Boltzmann equation in the hybrid HSE06 run on GdCuO2 [P63/mmc], temperature: 300 finished: average phonon linewidth as a percentage of frequency at 300 K from a BTE calculation at the HSE06 level = 2.22 %, HSE06 BTE fraction of phonon thermal conductivity arising from intermode tunneling at 300 K = 0.62 %
Boltzmann equation in the hybrid HSE06 run on monoclinic hafnium vanadium oxide HfV3O8 [Pc, no. 7], temperature: 300 finished: average phonon linewidth as a percentage of frequency at 300 K from a BTE calculation at the HSE06 level = 2.07 %, HSE06 BTE fraction of phonon thermal conductivity arising from intermode tunneling at 300 K = 17.58 %
Boltzmann equation in the hybrid HSE06 run on orthorhombic cesium gallium bromide CsGaBr4 [Pna2_1, no. 33], temperature: 300 finished: average phonon linewidth as a percentage of frequency at 300 K from a BTE calculation at the HSE06 level = 45.02 %
Boltzmann equation in the hybrid HSE06 run on monoclinic Cu3In2CmO6 [C2/m, no. 12], temperature: 300, grain: 50 finished: average phonon linewidth as a percentage of frequency at 300 K from a BTE calculation at the HSE06 level = 2.12 %, HSE06 BTE fraction of phonon thermal conductivity arising from intermode tunneling at 300 K = 3.56 %
Boltzmann equation in the hybrid HSE06 run on SrCuPt2O6 [Cmmm], temperature: 300 finished: average phonon linewidth as a percentage of frequency at 300 K from a BTE calculation at the HSE06 level = 0.57 %, HSE06 BTE fraction of phonon thermal conductivity arising from intermode tunneling at 300 K = 0.42 %
Boltzmann equation in the hybrid HSE06+D3 run on monoclinic B2O3 [Cm, no. 8] (remark: relaxed again to an a axis 10% shorter than its try's) finished: average phonon linewidth as a percentage of frequency at 300 K from a BTE calculation at the HSE06 level = 16.04 %
Boltzmann equation in the hybrid HSE06 run on monoclinic potassium nickel oxide KNiO2 [C2/m, no. 12], temperature: 300 finished: average phonon linewidth as a percentage of frequency at 300 K from a BTE calculation at the HSE06 level = 3.00 %, HSE06 BTE fraction of phonon thermal conductivity arising from intermode tunneling at 300 K = 4.95 %
Boltzmann equation in the hybrid HSE06 run on rhombohedral KNaHF [R3m, no. 160], temperature: 300 finished: average phonon linewidth as a percentage of frequency at 300 K from a BTE calculation at the HSE06 level = 11.97 %
Boltzmann equation in the hybrid HSE06 run on triclinic Ra2BaCoO4(O2) [P-1, no. 2], temperature: 300 finished: average phonon linewidth as a percentage of frequency at 300 K from a BTE calculation at the HSE06 level = 12.80 %
Boltzmann equation in the hybrid HSE06 run on monoclinic AgFeGe2O6 [C2/c, no. 15], temperature: 300 finished: average phonon linewidth as a percentage of frequency at 300 K from a BTE calculation at the HSE06 level = 3.42 %, HSE06 BTE fraction of phonon thermal conductivity arising from intermode tunneling at 300 K = 23.37 %
Boltzmann equation in the hybrid HSE06 run on filled skutterudite CeFe4P12 [Im-3, no. 204] finished: average phonon linewidth as a percentage of frequency at 300 K from a BTE calculation at the HSE06 level = 0.23 %
Boltzmann equation in the hybrid HSE06 run on cubic manganese chloride MnCl2 [Fd-3m, no. 227], temperature: 300 finished: average phonon linewidth as a percentage of frequency at 300 K from a BTE calculation at the HSE06 level = 4.80 %, HSE06 BTE fraction of phonon thermal conductivity arising from intermode tunneling at 300 K = 12.00 %
Boltzmann equation in the hybrid HSE06 run on Cs3CuSiTe4 [Cm], temperature: 300 finished: average phonon linewidth as a percentage of frequency at 300 K from a BTE calculation at the HSE06 level = 8.39 %
Boltzmann equation in the hybrid HSE06 run on LaSeS [P21/c], temperature: 300 finished: average phonon linewidth as a percentage of frequency at 300 K from a BTE calculation at the HSE06 level = 1.87 %, HSE06 BTE fraction of phonon thermal conductivity arising from intermode tunneling at 300 K = 7.37 %
Boltzmann equation in the hybrid HSE06 run on orthorhombic K2SrBeI4Br2 [Cmc2_1, no. 36], temperature: 300 finished: average phonon linewidth as a percentage of frequency at 300 K from a BTE calculation at the HSE06 level = 9.02 %
Boltzmann equation in the hybrid HSE06 run on tetragonal calcium cobalt nitride CaCoN [P4_2/mmc, no. 131], temperature: 300 finished: average phonon linewidth as a percentage of frequency at 300 K from a BTE calculation at the HSE06 level = 1.15 %